First-principles data

Within DFT (LDA), a substitutional gold impurity at the ruthenium site (8-fold site) in tetragonal NbRu2RhAl2 (P4mm) (1 out of 8) (remark: doubtful: it includes the strain energy of another functional's geometry) is found to have a substitution energy of 0.22 eV. Within MACE-MPA-0 (machine-learned potential), tetragonal AgIn2PSe2 (I-4m2) is found to have an atomic volume of 28.2 Å3/atom. Within rev-vdW-DF2, a substitutional ruthenium impurity at the iridium site in tetragonal CaZrIr4Si4 (P4/mmm) (1 out of 12) is found to have an electronic DOS in a window of about ±0.4 eV centered on the Fermi energy of 0.326 states/eV per atom. Within DFT (PBEsol), a substitutional iridium impurity at the platinum site in monoclinic LaPt2PdSi2 (C2/m) (1 out of 8) is found to have an electronic DOS in a window of about ±0.4 eV centered on the Fermi energy of 0.413 states/eV per atom.